Q: What does DFT-r2SCAN give for LiMgPdSn-type AlCoFeV?
A: The d_NN(Fe–Al) is 2.48 Å, the d_NN(V–Co) is 2.48 Å and the d_NN(V–Fe) is 2.48 Å.